formula & symmetry & case & method & result \\
\hline
MgCu3O4 & Amm2 & - & LDA+U & D(E) averaged from about 0.2 eV below to about 0.2 eV above EF 0.339 states/eV per atom; degree of spin polarisation around EF -78.58 %; highest spin moment of any atom 0.698 Bohr magnetons \\
RbKS3 & Cmc21 & +3% uniaxial strain along [001], other dimensions held & PBEsol & ΔE vs. the undeformed cell 1.345 meV per atom; uniaxial tensile stress (negative in compression) 0.574 GPa \\